According to ωB97M-V//r²SCAN+rVV10, the etch step (*O)3Si(OH) + HF(g) + HF(g) → (*O)2SiF(OH) + *OH + HF(g) (HF breaking the Si-O back bond, with a second HF as the proton's relay) on amorphous SiO2 with an OH coverage of 4.1 nm⁻² (site with one Si atom initially bonded to four O atoms (1.60, 1.63, 1.64, 1.64 Å), 1.45 nm² surface cell) (remark: r2SCAN+rVV10 missed its lab check on barriers; one patch of a glass that a learned potential made; one site of one small amorphous model; the surface is metastable, as it has a lower form) has a ΔE‡ relative to the adsorbed state of 1.32 eV. At the LAK ΔSCF on r²SCAN geometries level, the nearest metal to an H on metal at interstitial H (charge -1) in amorphous In-Ga-Zn oxide (In:Ga:Zn = 3:1:2) (remark: not checked against measurements; a learned potential made the glass; without the cell's charged background, about 0.2 eV higher per unit of positive charge; some sites include a lasting rearrangement of the glass; most sites probably have a lower form) shows an In 3d binding energy minus its mean value in the defect-free film (averaged over 10 In sites) of -0.08 eV, a lowest In 3d chemical shift from the mean indium binding energy in the defect-free film (10 sites where the atom is indium) of -0.46 eV, an In 3d core-level binding energy shift relative to the In average in the defect-free film (maximum over 10 sites where the atom is In) of 0.21 eV, a ΔBE(In 3d) vs. the defect-free film's In mean, avg. of the 4 sites bonded to 4 O + 1 H of 0.00 eV and a ΔBE(In 3d) vs. the defect-free film's In mean, avg. of the 6 sites bonded to 5 O + 1 H of -0.14 eV. According to HSE06 ΔSCF on r²SCAN geometries, a Zn atom (with a share of the trapped electrons; neighbours O at 1.98, 1.98 and 2.12 Å; nearest metal Zn at 2.50 Å; 2.16 Å from the defect) at an O vacancy holding one H (charge -1; as H on metal; the missing O was bonded to 1 In and 3 Zn; nearest metals Zn at 2.2 Å, Zn at 2.2 Å, Zn at 2.2 Å, In at 2.3 Å and Zn at 2.7 Å) in amorphous indium-zinc oxide (1:1 In:Zn) (remark: not checked against measurements; a learned potential made the glass; it may ionize in a larger cell; metals trap two of the electrons, and in HSE06 such forms are almost never as stable as charge +1; without the cell's charged background, about 0.2 eV higher per unit of positive charge) has a Zn 2p core-level shift (CLS) from the mean Zn binding energy in the pristine film of 0.15 eV. At the r²SCAN on r²SCAN+rVV10 geometries level, an O atom (in a molecule with no bond to the surface; bonded to C and Al) of intact adsorbed AlMe2(OiPr) on ruthenium (0001) bearing a complete H adlayer in the fcc positions (at a coverage of 0.99/nm²) (remark: at best metastable, as a reacted form is lower) shows an O Bader charge (ground state) of -1.40 e, a Q_Bader of O (final state, incl. core-hole charge) of -0.80 e and a gain in QTAIM electron population of the adsorbate due to the core hole (exaggerates the charge transfer) of 0.26.